Simulation summary

ordered Mg0.5Zn0.5O (No. 8), P3m1 order | DFT-LDA | energy relative to the Pm ordering: -2.427 meV per atom
ordered Ga0.25Al0.75N (No. 8), Cm order with 46% unlike pairs | SCAN (remark: doubtful: it includes the strain energy of another functional's geometry) | energy relative to the Pm ordering: -0.642 meV per atom
TaNbO5 (No. 1), P1 order with 67% unlike pairs | rSCAN (remark: doubtful: it includes the strain energy of another functional's geometry) | energy relative to the Pm ordering: -4.126 meV per atom
MgZn3O4 (Cc) | RPBE (remark: doubtful: it includes the strain energy of another functional's geometry) | energy relative to the Pm ordering: 0.195 meV per atom
ordered GeS0.25Se0.75 (No. 9) | r2SCAN meta-GGA (remark: doubtful: it includes the strain energy of another functional's geometry) | energy relative to the Pm ordering: -0.466 meV per atom
InBPAs (No. 17) | PET-OMat-S (machine-learned potential) | energy relative to the Pm ordering: -4.024 meV per atom
MoSeTe (No. 12) | SevenNet-0 (machine-learned potential) (remark: doubtful: it includes the strain energy of another functional's geometry) | energy relative to the Pm ordering: 19.44 meV per atom
ordered InSe0.5S0.5 (No. 12) | HSE06 hybrid DFT (remark: doubtful: it includes the strain energy of another functional's geometry) | energy relative to the Pm ordering: 3.649 meV per atom